First-principles data

ωB97M-V//r2SCAN+rVV10 gives the reaction [C2H5O]* + Hf(NEtMe)4 → NEtMe* + [C2H5O]Hf(NEtMe)3 (Hf(NEtMe)4 = tetrakis(ethylmethylamido)hafnium) at a full inhibitor layer of ethanol (bound by EtOH + OH* → C2H5O* + H2O; 5.9 per nm²), less one molecule per cell, on amorphous HfO2 with 6.7×10¹⁴ OH/cm² (1.19 nm² cell) (remark: not checked against measurements; one patch of a glass that a learned potential made) a reaction energy (from the separated reactants to the adsorbed products) of -0.63 eV.